DFT results

## Ge2 In2 O7 in Fd-3m, +1% biaxial strain in the (110) plane
PBE results
energy relative to the unstrained cell: 1.978 meV/atom
mean in-plane stress, positive in tension: 2.825 GPa